First-principles data

1. Ni5SiAs (P4/mmm): r²SCAN DOS near E_F (about ±0.2 eV) 0.554 states/eV per atom
2. ordered CaHf0.5Zr0.5As2 (P2/m): HISS DOS near E_F (about ±0.2 eV) 0.052 states/eV per atom
3. Cu3Ir4 (R3): HSE12 DOS near E_F (about ±0.2 eV) 0.597 states/eV per atom
4. Al4WTi3 (C2): r²SCAN DOS near E_F (about ±0.2 eV) 0.758 states/eV per atom
5. MoNbW8 (P-1), -4.5% biaxial strain in the (001) plane, other dimensions held: r2SCAN+SOC (remark: doubtful) DOS near E_F (about ±0.2 eV) 0.401 states/eV per atom
6. AlCuCo (I4mm): HISS DOS near E_F (about ±0.2 eV) 0.256 states/eV per atom, mean magnitude of the group velocity on the Fermi surface 8.156 10⁵ m/s
7. Ga2CuIr2MnTi2 (P-4m2): GGA-PBEsol DOS near E_F (about ±0.2 eV) 0.312 states/eV per atom, VRH shear modulus G 88.68 GPa, Young's modulus E in the Hill approximation 234.1 GPa, second-order elastic constant C11 351.6 GPa, second-order elastic constant C12 117.8 GPa, second-order elastic constant C13 182.3 GPa
8. Sn3TiS2Se3 (P3m1): optB88-vdW DOS near E_F (about ±0.2 eV) 0.437 states/eV per atom
9. FeSe (P63/mmc): AM05+SOC DOS near E_F (about ±0.2 eV) 1.044 states/eV per atom, largest atomic spin magnetic moment 1.688 μ_B, maximum on-site orbital magnetic moment (absolute value) 0.071 μ_B
10. BaLaGa4 (P6/mmm): rev-vdW-DF2 DOS near E_F (about ±0.2 eV) 0.590 states/eV per atom
11. Ag2PdMg4 (R-3m): HSE06 DOS near E_F (about ±0.2 eV) 0.320 states/eV per atom
12. Ni3Pd3Ge2Si (P-62m): GGA-PBEsol DOS near E_F (about ±0.2 eV) 0.277 states/eV per atom, VRH shear modulus G 61.70 GPa, Young's modulus E in the Hill approximation 167.5 GPa, second-order elastic constant C11 267.8 GPa, second-order elastic constant C12 143.3 GPa, second-order elastic constant C13 178.2 GPa